We ran PBE+D3(BJ) on CdZnTe2 (P-4m2) and found that its calculated minimum direct band gap is 0.914 eV.